First-principles data

[r2SCAN meta-GGA] UTaC2 (R-3m): magnetic moment = 0.0 μB per atom
[DFT (PBEsol)] LiTiZn2(110) surface (Fm-3m): work function = 4.0 eV
[r2SCAN meta-GGA] Mg2TiO3 (P-3m1) (remark: only rough, in a semimetal): ratio of the second-greatest to the greatest of the three principal plasma energies = 0.48
[r2SCAN meta-GGA] RhAl3 (P63/mmc): magnetic moment = 0.0 μB per atom
[r2SCAN meta-GGA] Zr4O5N2(021) surface (Fmm2): surface energy = 1.2 J/m²
[HSEsol] Zr5Pt2Au3In3Sn2 (Imm2): volume = 22 Å³ per atom
[Boltzmann equation in r2SCAN] Ag7AsSe2S4 (P213), temperature: 300: mean width of the phonons, as a share of their frequency, in r2SCAN at 300 K = 24.0 %
[r2SCAN meta-GGA] LaPaO4 (P4/mmm), temperature: 300: lattice thermal conductivity in its best direction at 300 K by the Boltzmann equation in r2SCAN = 5.36 W/(m K), mean lattice thermal conductivity with one isotope of each element at 300 K by the Boltzmann equation in r2SCAN = 4.78 W/(m K), share of the heat-carrying phonons' scattering that is by four-phonon collisions at 300 K by the Boltzmann equation in r2SCAN = 9.7 %, free path beyond which half of the heat is carried at 300 K by the Boltzmann equation in r2SCAN = 4.0 nm, lattice thermal conductivity along a at 300 K by the Boltzmann equation in r2SCAN = 5.36 W/(m K), lattice thermal conductivity along b at 300 K by the Boltzmann equation in r2SCAN = 5.36 W/(m K)
[r2SCAN meta-GGA] KCaWReO8 (P2/c): formation energy = -2.4 eV per atom
[r2SCANh] MnW6O12 (R-3): volume = 12 Å³ per atom
[HSE06 hybrid DFT] Sn2GeI6 (R-3): calculated band gap = 2.4 eV
[HSE06 hybrid DFT] Be2Ge3O8 (C2/m): calculated band gap = 4.9 eV
[G0W0 from r2SCAN] SiC (P63): calculated least direct gap by G0W0 with spin-orbit coupling = 4.24 eV, calculated excess of the least direct gap over the band gap by G0W0 with spin-orbit coupling = 0.51 eV
[r2SCAN+U] Cr16O25 (P-3): bulk modulus = 186 GPa
[HSE06 with independent particles] MgTa2S4 (Pnnm), wavelength: 193: absorption coefficient at 193 nm on HSE06's bands = 103.94 per μm, electronic permittivity by independent particles on HSE06's bands = 10.16
[r2SCAN meta-GGA] CoNi (R-3m): density = 9.22 g/cm³, cohesive energy = 4.67 eV/atom, states at Fermi level = 1.005 per eV per atom